{"compound": "Nb2Ba4O9", "space_group": "P321", "method": "MS2", "volumetric mass density [g/cc]": 5.68}
{"compound": "AuBa2As(111)", "space_group": "Fm-3m", "method": "r2SCAN meta-GGA", "specific surface energy [J/m²]": 0.50}
{"compound": "GeSb2Se4", "space_group": "R3m", "method": "r²SCAN+rVV10", "volumetric mass density [g/cc]": 5.78, "E_hull (compound itself excluded from the hull) [meV/atom]": 45, "cohesive energy per atom [eV per atom]": 3.15}
{"compound": "FeSrGe2", "space_group": "P2_1/m", "method": "r2SCAN meta-GGA", "shear modulus of elasticity [GPa]": 41, "Young's modulus [GPa]": 102}
{"compound": "Co3Ir", "space_group": "P63/mmc", "system": "(30-31) surface", "method": "r2SCAN meta-GGA", "specific surface energy [J/m²]": 2.45}
{"compound": "BiBO3", "space_group": "P2_1/c", "system": "neutral V_O center", "method": "r2SCAN meta-GGA", "M_tot(with vacancy) − M_tot(pristine) [μB]": 0.00}
{"compound": "MgCaBa4H12", "space_group": "P-3m1", "method": "PBE0", "formation energy from the elements [eV per atom]": -0.54}
{"compound": "LiVO4H2", "space_group": "P2_1", "method": "r²SCAN+D4", "volumetric mass density [g/cc]": 2.48, "E_hull (compound itself excluded from the hull) [meV/atom]": 47}
{"compound": "ordered Sr0.25Ca0.75HfO3", "space_group": "R3", "method": "HSE06 hybrid DFT", "theoretical band gap [eV]": 6.22}
{"compound": "As15Te2S16Br15", "space_group": "P1", "system": "(10-1) surface", "method": "r²SCAN+rVV10", "specific surface energy [J/m²]": 0.28}
{"compound": "ZrPbO4", "space_group": "I4_1/a", "method": "HSE06 hybrid DFT", "theoretical E_g^dir [eV]": 2.97}
{"compound": "CuZnAlS3", "space_group": "C2221", "system": "P on S's site", "method": "a hydrogen-like model (on r²SCAN's band mass)", "remark": "a hydrogen-like estimate", "acceptor charge transition level referenced to the VBM [eV]": 0.19, "distance of the deepest charge transition level from the closer band edge [eV]": 0.19}
{"compound": "Zn2BeSi3As6", "space_group": "I-42d", "method": "a fit to the RPA's screening (on r²SCAN's bands)", "range-separation parameter [Å⁻¹]": 1.22}
{"compound": "Te20O41", "space_group": "P1", "method": "B3LYP", "theoretical E_g^dir [eV]": 4.65, "volumetric mass density [g/cc]": 4.90}
{"compound": "InLa2RbO5", "space_group": "Pnma", "method": "r2SCAN meta-GGA", "volumetric mass density [g/cc]": 6.09, "E_hull (compound itself excluded from the hull) [meV/atom]": 22, "cohesive energy per atom [eV per atom]": 5.60}
{"compound": "V2MgO6", "space_group": "P-3", "method": "HSE06 hybrid DFT", "theoretical E_g^dir [eV]": 4.09}